{"compound": "the aqueous cleavage of the Si-N bond of SiF3-NHSiH3 (a cluster model of silicon nitride) by water (helped by F⁻)", "system": "3 further explicit waters, etchant at 1 mol/L, associative path", "method": "ωB97M-V/C-PCM//B3LYP-D4", "remark": "this method missed its lab check; the change with temperature is unreliable; another path, with a much lower barrier, may be taken instead; ωB97M-V's Si-N barriers are far below those from measured etch rates", "log10 of the Eyring rate per bond in s⁻¹ (80 °C, 1 mol/L of etchant)": 2.0}
{"compound": "HF2⁻-induced Si–N bond scission at the Si(OH)2-NH unit of the silicon nitride model ring Si(OH)2NH(SiH2NH) in water", "system": "3 further explicit waters, etchant at 1 mol/L, associative path", "method": "PBE0-D3(BJ)/SMD//B3LYP-D4", "remark": "this method missed its lab check; the change with temperature is unreliable; ωB97M-V's Si-N barriers are far below those from measured etch rates", "log10 of the Eyring rate per bond in s⁻¹ (80 °C, 1 mol/L of etchant)": 4.8}